crystal; space group; case; functional; remark; work function [eV]
Sc5MnCu4; P4/mmm; (101) surface, 12.5 Å film; DFT-HSE06; doubtful; 3.5